Simulation summary

According to PET-OMat-S (machine-learned potential), a neutral Pd vacancy (site 1 of 3) in Sr2Pd4Zn3Al (P-4m2) (30-atom cell, from the pure elements) has a defect formation energy of 1.31 eV.
According to r2SCAN meta-GGA, a substitutional Ge impurity at the C site in trigonal discandium carbide (P-3m1) (25% Ge) has a density of states within about 0.4 eV of the Fermi level of 0.818 states/eV per atom.
At the r2SCAN meta-GGA level, a substitutional Sb impurity at the Si site in cubic IrNiSi (F-43m) (1 in 8) shows a substitution energy of 2.34 eV.
At the r2SCAN meta-GGA level, orthorhombic Al2AsP (Pca21) shows a volume of 20.0 Å³ per atom.
At the HSE06 hybrid DFT level, the neutral H interstitial in rhombohedral CoGe4Pd (R-3m) (24-atom cell, from the pure elements) (remark: doubtful: it includes the strain energy of another functional's geometry) shows a defect formation energy of 0.91 eV.
According to HISS, a (11-20) slab of trigonal O6Pd2Zr (P-31m) (10.2 Å film) has an ionization potential of 8.44 eV.
According to r2SCAN meta-GGA, a substitutional Ga impurity at the In site in tetragonal AgInZr2 (I4/mmm) (1 in 8) has a substitution energy of -0.26 eV.
According to r2SCAN meta-GGA, a substitutional Fe impurity at the Co site in hexagonal Co6HfSi6 (P6/mmm) (5.56% Fe) (remark: doubtful: the cells may differ in a second way, such as a distortion that only some of them made, so their differences needn't come from the stated change) has a density of states within about 0.4 eV of the Fermi level of 0.472 states/eV per atom.
According to HISS, a (11-20) slab of rhombohedral Co2Sb3 (R-3c) (9.6 Å film) (remark: doubtful: it includes the strain energy of another functional's geometry) has a surface energy of 1.25 J/m².
At the DFT (PBEsol) level, Ga substituting for Zn in Ti2RuZn (P4/mmm) (1 in 8) shows a density of states within about 0.4 eV of the Fermi level of 0.563 states/eV per atom.
According to HSE06 hybrid DFT, a (111) slab of cubic Cl6Cs2Th (Fm-3m) (6.2 Å film) has a calculated band gap of 6.74 eV.
According to HSE06 hybrid DFT, Cr substituting for Al in MoSi2-type Au2Al (I4/mmm) (1 in 9) (remark: doubtful: it includes the strain energy of another functional's geometry) has a substitution energy of 0.49 eV.